Simulation summary

* wurtzite AlN [P63mc], Mg on Al's site next to a vacancy of N, charge +1, spin 1/2, about Cs symmetry, nucleus: Al with 4 N at 1.84 to 1.90 Å, 3.16 Å from the atom with the most spin: PBEsol on HSE06 geometries (remark: the isotropic part lacks core polarization) isotropic ²⁷Al hyperfine coupling a 7.11 MHz, axial ²⁷Al hyperfine coupling b (A∥ = a + 2b) 0.43 MHz